ordered Ta$_{1.5}$Nb$_{0.5}$Ni [Amm2] by r2SCAN meta-GGA -> average bond length from Nb to its 12 closest atoms 2.843 Å
Ta-Nb-Ru-Pt compound TaNb$_2$Ru$_6$Pt$_3$ [C2/m] by r2SCAN meta-GGA -> average bond length from Nb to its 12 closest atoms 2.754 Å, average bond length from Ta to its 12 closest atoms 2.753 Å